According to rev-vdW-DF2 with HSE06 band edges, a bismuth-for-zinc substitution in ZnTe (Δμi = 0 for all elements, relative to the elemental phases) (remark: not checked against measurements) has a formation energy with Fermi level in mid gap of 2.20 eV and a most stable charge with Fermi level in mid gap of 1 e.
At the r2SCAN with HSE06 band edges level, Pb on Ti's site in cubic SrTiO3 (space group Pm-3m) (with the pure elements as reservoirs) (remark: not checked against measurements) shows a formation energy with Fermi level in mid gap of 8.52 eV and a most stable charge with Fermi level in mid gap of 0.00 e.
According to DFT-HSE06, a chromium-for-zirconium substitution in zircon-type ZrSiO4 (Δμi = 0 for all elements, relative to the elemental phases) (remark: a hybrid suits this metal reservoir poorly; not checked against measurements) has a formation energy with Fermi level in mid gap of 6.03 eV, a most stable charge with Fermi level in mid gap of -1 e, a formation energy with Fermi level at valence band top (charge +1) of 7.38 eV, a formation energy with Fermi level at valence band top (charge 0) of 7.96 eV, a formation energy with Fermi level at valence band top (charge -1) of 9.26 eV and a formation energy with Fermi level at valence band top (charge -2) of 13.63 eV.
At the r2SCAN+rVV10 with HSE06 band edges level, a vanadium-for-arsenic substitution in monoclinic As2Te3 (Wyckoff letter i, multiplicity 4, first shell of 6 Te, mean neighbour distance 2.87 Å, atoms exchanged with the pure elements) (remark: not checked against measurements) shows a formation energy with Fermi level in mid gap of -1.32 eV and a most stable charge with Fermi level in mid gap of 0.00 e.
At the DFT-HSE06 level, a calcium-for-aluminum substitution in Al8SbAs7 (space group F-43m) (site 16e of an ordered alloy, 4 As neighbours, ⟨d⟩ = 2.48 Å, all Δμ = 0 (elemental references)) (remark: not checked against measurements) shows a formation energy with Fermi level in mid gap of 0.31 eV, a most stable charge with Fermi level in mid gap of -1 e, a formation energy with Fermi level at valence band top (charge 0) of 1.02 eV and a formation energy with Fermi level at valence band top (charge -1) of 1.14 eV.
According to rev-vdW-DF2 with HSE06 band edges, a rhodium-for-gallium substitution in AlGaSb2 (space group P-4m2) (ordered alloy, chemical potentials referenced to the elemental phases) (remark: a lower state may be missing; not checked against measurements) has a formation energy with Fermi level in mid gap of 1.49 eV and a most stable charge with Fermi level in mid gap of 0.00 e.
At the r2SCAN+rVV10 with HSE06 band edges level, Pt on Zn's site in MgZnSe2 (space group P-4m2) (an ordered alloy, with the pure elements as reservoirs) (remark: not checked against measurements) shows a formation energy with Fermi level in mid gap of 3.06 eV and a most stable charge with Fermi level in mid gap of 0.00 e.
According to rev-vdW-DF2 with HSE06 band edges, a sodium-for-gallium substitution in AlGa3P4 (space group P-43m) (ordered alloy, chemical potentials referenced to the elemental phases) (remark: not checked against measurements) has a formation energy with Fermi level in mid gap of 2.38 eV and a most stable charge with Fermi level in mid gap of -2 e.
According to r2SCAN+rVV10 with HSE06 band edges, an erbium-for-antimony substitution in BiSbTe3 (space group P2/m) (ordered alloy, chemical potentials referenced to the elemental phases) (remark: an unsure finite-size correction; the guest's 4f shell is frozen; not checked against measurements) has a formation energy with Fermi level in mid gap of -3.51 eV and a most stable charge with Fermi level in mid gap of 0.00 e.
At the rev-vdW-DF2 with HSE06 band edges level, a potassium-for-hafnium substitution in ZrHfO4 (space group P2_1) (ordered alloy, chemical potentials referenced to the elemental phases) (remark: not checked against measurements) shows a formation energy with Fermi level in mid gap of 7.73 eV and a most stable charge with Fermi level in mid gap of -3 e.
According to rev-vdW-DF2 with HSE06 band edges, silver at an interstitial site in Al4Sb3As (space group P-43m) (ordered alloy, chemical potentials referenced to the elemental phases) (remark: a lower state may be missing; not checked against measurements) has a formation energy with Fermi level in mid gap of 1.10 eV and a most stable charge with Fermi level in mid gap of 1 e.
At the r2SCAN with HSE06 band edges level, Se on O's site in tetragonal BaTiO3 (space group P4mm) (on the 1b site with 2 Ti neighbours at a mean 2.05 Å, with the pure elements as reservoirs) (remark: the perfect host is probably unstable at 0 K; not checked against measurements) shows a formation energy with Fermi level in mid gap of 5.77 eV and a most stable charge with Fermi level in mid gap of 0.00 e.
At the r2SCAN with HSE06 band edges level, silver at an interstitial site in Cu2O (space group Pn-3m) (Δμi = 0 for all elements, relative to the elemental phases) (remark: a lower state may be missing; not checked against measurements) shows a formation energy with Fermi level in mid gap of 2.35 eV and a most stable charge with Fermi level in mid gap of 1 e.
According to DFT-HSE06, a molybdenum-for-aluminum substitution in Al3InP4 (space group P-43m) (ordered alloy, chemical potentials referenced to the elemental phases) (remark: a hybrid suits this metal reservoir poorly; not checked against measurements) has a formation energy with Fermi level in mid gap of 2.90 eV, a most stable charge with Fermi level in mid gap of 1 e, a formation energy with Fermi level at valence band top (charge +1) of 1.70 eV, a formation energy with Fermi level at valence band top (charge 0) of 2.90 eV and a formation energy with Fermi level at valence band top (charge -1) of 4.86 eV.
At the rev-vdW-DF2 with HSE06 band edges level, Sc on Ta's site in Ta3N5 (space group Cmcm) (on the 4c site with 6 N neighbours at a mean 2.08 Å, with the pure elements as reservoirs) (remark: a lower state may be missing; not checked against measurements) shows a formation energy with Fermi level in mid gap of 0.12 eV and a most stable charge with Fermi level in mid gap of -2 e.
According to DFT-HSE06, a beryllium-for-cadmium substitution in cubic CdS (space group F-43m) (Δμi = 0 for all elements, relative to the elemental phases) (remark: not checked against measurements) has a formation energy with Fermi level in mid gap of -0.24 eV, a most stable charge with Fermi level in mid gap of 0.00 e, a formation energy with Fermi level at valence band top (charge +2) of -0.34 eV and a formation energy with Fermi level at valence band top (charge 0) of -0.24 eV.
According to DFT-HSE06, copper at an interstitial site in CdMg3Te4 (space group P-43m) (ordered alloy, chemical potentials referenced to the elemental phases) (remark: a lower state may be missing; not checked against measurements) has a formation energy with Fermi level in mid gap of 0.67 eV, a most stable charge with Fermi level in mid gap of 1 e, a formation energy with Fermi level at valence band top (charge +1) of -0.70 eV and a formation energy with Fermi level at valence band top (charge -1) of 4.31 eV.
At the rev-vdW-DF2 with HSE06 band edges level, a gold-for-bismuth substitution in Aurivillius-phase Ta2Bi2SrO9 (space group Cmc2_1) (Δμi = 0 for all elements, relative to the elemental phases) (remark: not checked against measurements) shows a formation energy with Fermi level in mid gap of 3.91 eV and a most stable charge with Fermi level in mid gap of 0.00 e.
At the rev-vdW-DF2 with HSE06 band edges level, Cd on Sc's site in cubic Sc2O3 (space group Ia-3) (on the 8a site with 6 O neighbours at a mean 2.12 Å, with the pure elements as reservoirs) (remark: a lower state may be missing; not checked against measurements) shows a formation energy with Fermi level in mid gap of 6.56 eV and a most stable charge with Fermi level in mid gap of -1 e.
At the rev-vdW-DF2 with HSE06 band edges level, Pb on Mo's site in 2H-MoTe2 (space group P63/mmc) (with the pure elements as reservoirs) (remark: not checked against measurements) shows a formation energy with Fermi level in mid gap of 3.73 eV and a most stable charge with Fermi level in mid gap of 0.00 e.
At the r2SCAN+rVV10 with HSE06 band edges level, a gadolinium-for-hafnium substitution in CdI2-type HfS2 (Δμi = 0 for all elements, relative to the elemental phases) (remark: the guest's 4f shell is frozen; not checked against measurements) shows a formation energy with Fermi level in mid gap of 0.11 eV and a most stable charge with Fermi level in mid gap of -1 e.
According to rev-vdW-DF2 with HSE06 band edges, a sulfur-for-arsenic substitution in AlGa7As8 (space group F-43m) (ordered alloy, 16e Wyckoff site, Al1Ga3 coordination, average bond length 2.45 Å, chemical potentials of the pure elements) (remark: not checked against measurements) has a formation energy with Fermi level in mid gap of -0.35 eV and a most stable charge with Fermi level in mid gap of 1 e.
At the rev-vdW-DF2 with HSE06 band edges level, interstitial Mo in Zn4SeS3 (space group P-43m) (an ordered alloy, with the pure elements as reservoirs) (remark: a lower state may be missing; not checked against measurements) shows a formation energy with Fermi level in mid gap of 4.26 eV and a most stable charge with Fermi level in mid gap of 1 e.
At the r2SCAN with HSE06 band edges level, a calcium-for-lead substitution in tetragonal perovskite TiPbO3 (Δμi = 0 for all elements, relative to the elemental phases) (remark: not checked against measurements) shows a formation energy with Fermi level in mid gap of -4.30 eV and a most stable charge with Fermi level in mid gap of 0.00 e.
At the r2SCAN with HSE06 band edges level, zinc at an interstitial site in C (space group Fd-3m) (Δμi = 0 for all elements, relative to the elemental phases) (remark: a lower state may be missing; not checked against measurements) shows a formation energy with Fermi level in mid gap of 18.54 eV and a most stable charge with Fermi level in mid gap of 0.00 e.
According to DFT-HSE06, interstitial Pd in rhombohedral Bi2Se3 (space group R-3m) (with the pure elements as reservoirs) (remark: a lower state may be missing; a hybrid suits this metal reservoir poorly; not checked against measurements) has a formation energy with Fermi level in mid gap of 0.16 eV, a most stable charge with Fermi level in mid gap of 1 e, a formation energy with Fermi level at valence band top (charge +3) of -0.48 eV, a formation energy with Fermi level at valence band top (charge +2) of -0.46 eV, a formation energy with Fermi level at valence band top (charge +1) of -0.26 eV and a formation energy with Fermi level at valence band top (charge 0) of 0.23 eV.
According to DFT-HSE06, an iridium-for-cadmium substitution in wurtzite CdSe (space group P6_3mc) (Δμi = 0 for all elements, relative to the elemental phases) (remark: a hybrid suits this metal reservoir poorly; not checked against measurements) has a formation energy with Fermi level in mid gap of 3.15 eV, a most stable charge with Fermi level in mid gap of 0.00 e, a formation energy with Fermi level at valence band top (charge +2) of 2.29 eV, a formation energy with Fermi level at valence band top (charge +1) of 2.48 eV and a formation energy with Fermi level at valence band top (charge 0) of 3.15 eV.
At the rev-vdW-DF2 with HSE06 band edges level, a nitrogen-for-selenium substitution in Ge4Se3S (space group P-1) (ordered alloy, site 2i, nearest neighbors Ge ×3, mean distance 2.56 Å, μ set to pure-element values) (remark: not checked against measurements) shows a formation energy with Fermi level in mid gap of 1.43 eV and a most stable charge with Fermi level in mid gap of -1 e.
According to DFT-HSE06, a silver-for-magnesium substitution in Zn7MgSe8 (space group F-43m) (ordered alloy, chemical potentials referenced to the elemental phases) (remark: a lower state may be missing; not checked against measurements) has a formation energy with Fermi level in mid gap of 2.92 eV, a most stable charge with Fermi level in mid gap of -1 e, a formation energy with Fermi level at valence band top (charge +1) of 3.46 eV, a formation energy with Fermi level at valence band top (charge 0) of 3.53 eV and a formation energy with Fermi level at valence band top (charge -1) of 4.16 eV.
According to r2SCAN with HSE06 band edges, a phosphorus-for-lanthanum substitution in C-type La2O3 (8a site, 6-fold coordinated by O, average neighbour distance 2.45 Å, with elemental reservoirs) (remark: not checked against measurements) has a formation energy with Fermi level in mid gap of 4.08 eV and a most stable charge with Fermi level in mid gap of 2 e.
At the rev-vdW-DF2 with HSE06 band edges level, a tantalum-for-dysprosium substitution in Dy2O3 (space group Ia-3) (Wyckoff position 24d, 6 O neighbors, mean distance 2.28 Å, chemical potentials referenced to the elemental phases (Δμi = 0)) (remark: the guest's 4f shell is frozen; not checked against measurements) shows a formation energy with Fermi level in mid gap of 0.89 eV.
At the DFT-HSE06 level, a lanthanum-for-indium substitution in Al3InAs4 (space group P-43m) (ordered alloy, chemical potentials referenced to the elemental phases) (remark: a hybrid suits this metal reservoir poorly; not checked against measurements) shows a formation energy with Fermi level in mid gap of -0.32 eV, a most stable charge with Fermi level in mid gap of 0.00 e and a formation energy with Fermi level at valence band top (charge 0) of -0.32 eV.